{"compound": "Mg₂Rh₅AlB₂", "space_group": "P4/mbm, tetragonal", "method": "DFT (PBEsol)", "density of states within about 0.4 eV of the Fermi level [states/eV per atom]": 0.280}